{"formula": "MoNi7", "sg": "P-6m2", "case": "under biaxial strain of +1% in the (0001) plane", "xc": "MVS", "density of electronic states g(E) within roughly 0.2 eV on either side of the Fermi level [states/eV per atom]": 1.094}